VSiC2 in R3m, In substituting for V, 1 in 7 by DFT (PBE) => near-Fermi-level density of states (DOS, window half-width ≈ 0.4 eV) 0.419 states/eV per atom
tantalum niobium nitride TaNb₂N₃ in P-6m2, C substitutional on N (next to 3 Nb and 3 Ta), x_C = 8.33% by DFT-LDA (remark: doubtful) => near-Fermi-level density of states (DOS, window half-width ≈ 0.4 eV) 0.207 states/eV per atom